Q: What does DFT (PBEsol) give for CsCl-type TiIr (at p = 12 GPa) (remark: doubtful)?
A: The mean Fermi velocity is 3.054 10⁵ m/s.

Task: estimate the r²SCAN+rVV10 result for rhombohedral SnTe2 [R-3m, rhombohedral].
Answer: calculated band gap 0.00 eV

Q: What does LDA (VWN) give for Ge?
A: The density of states within about 0.2 eV of the Fermi level is 0.025 states/eV per atom.

Task: estimate the HISS result for trigonal NaCrS2 [P-3m1, trigonal].
Answer: largest spin moment on one atom 2.981 μB
Experimentally, NaCrS2 (R-3m) has an ordered moment of 2.48 μB (for Cr, powder neutron diffraction).

Task: estimate the r2SCAN meta-GGA result for monoclinic TaHfC2 [C2/m, monoclinic] (at the lattice parameters of TaNbC2).
Answer: mean distance to the nearest neighbour 2.218 Å and mean distance from the Hf site to its 6 nearest neighbours 2.257 Å

Task: estimate the HSE06 hybrid DFT result for trigonal In3Al3P4As2 [P3m1, trigonal] (+2% biaxial strain parallel to (0001)).
Answer: lattice constant a 4.144 Å, lattice constant c 19.79 Å, density 3.945 g/cm³, mean distance to the nearest neighbour 2.476 Å, shortest distance from As to its first shell of neighbours 2.447 Å and longest distance from As to its first shell of neighbours 2.587 Å

Q: What does SG4 give for tetragonal Ga7N2P5 [I-4m2, tetragonal]?
A: The formation energy is -0.25 eV per atom.

Task: estimate the TASK result for orthorhombic Hf4Ge3Sn [Cmm2, orthorhombic].
Answer: reflectance at 589 nm 46.52 %, refractive index at 589 nm 3.210, extinction coefficient at 589 nm 2.507, refractive index at 193 nm 1.816 and extinction coefficient at 193 nm 2.524